DFT results

r2SCAN+rVV10 predicts that CuInSiSe4 (I-4, tetragonal) has a u_rms,∥c(Se, 298 K) of 0.114 Å and a √⟨u_⊥c²⟩ of Se at 298 K of 0.107 Å. r2SCAN predicts that Cs3NaCr2O8 (P-3m1, trigonal) has a u_rms,∥c(Cs, 298 K) of 0.140 Å, a √⟨u_⊥c²⟩ of Cs at 298 K of 0.164 Å, a u_rms,∥c(Na, 298 K) of 0.164 Å, a √⟨u_⊥c²⟩ of Na at 298 K of 0.149 Å, a u_rms,∥c(Cr, 298 K) of 0.118 Å and a √⟨u_⊥c²⟩ of Cr at 298 K of 0.125 Å. r2SCAN+rVV10 gives CsSmS2 (R-3m, rhombohedral) a u_rms,∥c(Cs, 298 K) of 0.113 Å, a √⟨u_⊥c²⟩ of Cs at 298 K of 0.135 Å, a u_rms,∥c(Sm, 298 K) of 0.095 Å, a √⟨u_⊥c²⟩ of Sm at 298 K of 0.084 Å, a u_rms,∥c(S, 298 K) of 0.095 Å and a √⟨u_⊥c²⟩ of S at 298 K of 0.095 Å. r2SCAN gives Ca2YSbO6 (Pc, monoclinic) a root-mean-square displacement of antimony atoms along a at 298 K of 0.056 Å, a square root of the b-axis mean-square displacement of Sb at 298 K of 0.054 Å, a u_rms,∥c(Sb, 298 K) of 0.059 Å, a root-mean-square displacement of oxygen atoms along a at 298 K of 0.092 Å, a square root of the b-axis mean-square displacement of O at 298 K of 0.088 Å and a u_rms,∥c(O, 298 K) of 0.103 Å. r2SCAN gives Ba2(C3O3N3)(OCN) (P-1, triclinic) a root-mean-square displacement of oxygen atoms along a at 298 K of 0.108 Å, a square root of the b-axis mean-square displacement of O at 298 K of 0.111 Å, a u_rms,∥c(O, 298 K) of 0.152 Å, a root-mean-square displacement of nitrogen atoms along a at 298 K of 0.106 Å, a square root of the b-axis mean-square displacement of N at 298 K of 0.105 Å and a u_rms,∥c(N, 298 K) of 0.139 Å. r2SCAN predicts that Ca3MgO4 (Cmmm) has a root-mean-square displacement of oxygen atoms along a at 298 K of 0.077 Å, a square root of the b-axis mean-square displacement of O at 298 K of 0.079 Å and a u_rms,∥c(O, 298 K) of 0.079 Å. r2SCAN predicts that SrAl12O19 (strontium hexaaluminate) (P63mc, hexagonal) has a u_rms,∥c(Sr, 298 K) of 0.077 Å, a √⟨u_⊥c²⟩ of Sr at 298 K of 0.075 Å, a u_rms,∥c(Al, 298 K) of 0.063 Å, a √⟨u_⊥c²⟩ of Al at 298 K of 0.054 Å, a u_rms,∥c(O, 298 K) of 0.064 Å and a √⟨u_⊥c²⟩ of O at 298 K of 0.061 Å. r2SCAN predicts that Ba2AlH7 (C2/c) has a root-mean-square displacement of barium atoms along a at 298 K of 0.100 Å, a square root of the b-axis mean-square displacement of Ba at 298 K of 0.109 Å, a u_rms,∥c(Ba, 298 K) of 0.107 Å, a root-mean-square displacement of aluminum atoms along a at 298 K of 0.096 Å, a square root of the b-axis mean-square displacement of Al at 298 K of 0.106 Å and a u_rms,∥c(Al, 298 K) of 0.105 Å.